Computed values

compound & symmetry & case & method & result \\
\hline
CuHg2InSe4 & I-42m & - & r2SCAN meta-GGA & mass per unit volume 6.89 g/cm^3; formation energy with respect to competing phases 2 meV per atom; energy of cohesion 2.57 eV per atom \\
RbHoTe2 & R-3m & - & r2SCAN+rVV10 & mass per unit volume 5.75 g/cm^3; formation energy with respect to competing phases -156 meV per atom \\
SrMg$_2$Bi$_2$ & P$\bar{3}$m1, no. 164 & - & HSE06 hybrid DFT & computed VBM–CBM gap 1.06 eV \\
YCoSn & Pnma, no. 62 & - & r2SCAN meta-GGA & bulk elastic modulus 78 GPa \\
Th3RuTe2 & C2/m & (10-1) surface & r2SCAN+rVV10 & γ$_{surf}$ 0.95 J/m2 \\
Mg$_4$Sb$_2$Te (101) surface & I$\bar{4}$2d, no. 122 & - & r2SCAN+rVV10 & γ$_{surf}$ 0.61 J/m2 \\
CdCN$_2$ & R$\bar{3}$m, no. 166 & - & r2SCAN meta-GGA & mass per unit volume 4.79 g/cm^3; formation energy with respect to competing phases -13 meV per atom; energy of cohesion 4.59 eV per atom \\
Sr2ScSbO6 & P21/c & - & an optimally tuned hybrid with spin-orbit coupling & computed VBM–CBM gap 6.59 eV \\